Simulation summary

Crystal; Symmetry; Functional; Remark; Formation enthalpy [eV per atom]
Co6WTi; Fm-3m, #225; TPSS; -; -0.19
PdNi3Si2; P-6m2; TM; doubtful: it includes the strain energy of another functional's geometry; -0.50
Al4CoRu2; P4/mmm, #123; WC; -; -0.50
Al2PN; Amm2, #38; r²SCAN; doubtful: it includes the strain energy of another functional's geometry; -0.57